DFT results

With r2SCAN meta-GGA, we obtain for Cu2ZnI4 (I-42m) (+2% uniaxial strain along [100], other dimensions held) (remark: without LO-TO splitting) a highest phonon wavenumber at q = 0 (without LO–TO splitting) of 169 1/cm. Calculations on NiAu5 (Cmmm) with r²SCAN-L yield a V/N of 16.9 Å³/atom. Calculations on LuAuTe2 (R-3m) with r2SCAN meta-GGA (remark: without LO-TO splitting) yield a highest phonon wavenumber at q = 0 (without LO–TO splitting) of 204 1/cm. With HSE06 hybrid DFT, we obtain for Cu3Zn2Al (Cmmm) a N(E) within ~0.2 eV of EF of 0.165 states/eV per atom.